r2SCAN gives NiMoP (10-10) (P-62m) (non-spin-polarized) a surface energy of 2.2 J/m².

r2SCAN predicts that TiHf2MgN4 (10-11) (P-6m2) has a surface energy of 2.0 J/m².

r2SCAN predicts that HfScHo2B8 (11-28) (P6/mmm) has a surface energy of 2.6 J/m².

r2SCAN gives the (01-12) surface of TiMoC2 (R3m) a surface energy of 2.9 J/m².

r2SCAN gives AlNiLa (30-31) (P-62m) (non-spin-polarized) a surface energy of 1.2 J/m².

r2SCAN gives Mg16CuCa7F48 (010) (C2/m) (remark: may be polar) a surface energy of 0.7 J/m².

r2SCAN predicts that the (001) surface of ThP2O7 (P21) has a surface energy of 0.7 J/m².

r2SCAN+D4 gives Hf3SeS (001) (P4/nmm) a surface energy of 0.2 J/m².

r2SCAN+rVV10 predicts that InLi3Se2Cl2 (001) (P-4m2) has a surface energy of 0.5 J/m².

r2SCAN gives AlPd2O6 (110) (P42/mnm) a surface energy of 1.2 J/m².

r2SCAN predicts that Si2O7B2 (0001) (R-3) has a surface energy of 0.0 J/m².

r2SCAN predicts that AlLaBr6 (010) (Pnna) has a surface energy of 0.1 J/m².

r2SCAN predicts that GaTaPd2 (331) (Fm-3m) (remark: perhaps lowered by a distortion) has a surface energy of 1.6 J/m².

r2SCAN predicts that ZrSi2N4 (0001) (P-3m1) has a surface energy of 0.1 J/m².

r2SCAN gives AgY2SiAs (10-17) (R3m) a surface energy of 1.3 J/m².

r2SCAN+U predicts that the (101) surface of CaFe3O(PO4)3 (P21/m) has a surface energy of 0.8 J/m².

r2SCAN+rVV10 predicts that BeZnTe2 (010) (Pna21) has a surface energy of 0.5 J/m².

r2SCAN predicts that Al2ZrSi (110) (I4/mmm) has a surface energy of 1.4 J/m².

r2SCAN gives B6AsP5 (10-2) (C2) a surface energy of 2.0 J/m².

r2SCAN gives CuKS (301) (Pnma) (remark: perhaps lowered by a distortion) a surface energy of 0.3 J/m².

r2SCAN+rVV10 gives chalcopyrite GaCuSe2 (102) a surface energy of 0.6 J/m².

r2SCAN predicts that the (111) surface of WMo2Ni3Pd3 (Pmmn) (no spin) has a surface energy of 2.2 J/m².

r2SCAN+rVV10 gives Y3Ba2Te6 (010) (C2/m) a surface energy of 0.6 J/m².

r2SCAN predicts that AlMn2O6 (110) (P42/mnm) has a surface energy of 0.9 J/m².

r2SCAN+rVV10 predicts that InSCl (0001) (R3m) has a surface energy of 0.1 J/m².

r2SCAN+rVV10 gives Al3LuTe6 (10-10) (P-31c) (remark: may be polar) a surface energy of 0.4 J/m².

r2SCAN gives AlCa3P3 (0001) (P63/m) a surface energy of 0.4 J/m².

r2SCAN+rVV10 gives the (112) surface of Bi8PdO8Br12 (C2/m) (remark: may be polar) a surface energy of 0.4 J/m².

r2SCAN gives AlScCa3SiS8 (10-1) (P21/m) a surface energy of 0.7 J/m².

r2SCAN+D4 predicts that C32H34BO4N (11-1) (P1) has a surface energy of 0.1 J/m².

r2SCAN gives Zr3Sb (120) (P42/n) a surface energy of 1.5 J/m².

r2SCAN gives Ti4Mg3PbO12 (211) (Im-3) (remark: perhaps lowered by a distortion) a surface energy of 1.2 J/m².